Ni at the Σ5 (310)[001] symmetric tilt grain boundary in fcc Rh, substituting for Rh 2.9 Å from the boundary plane, one solute atom per 0.91 nm²; r²SCAN (remark: this method missed its lab check); E_seg vs. substitutional solute in bulk Rh (E_seg < 0: segregation favored): -0.05 eV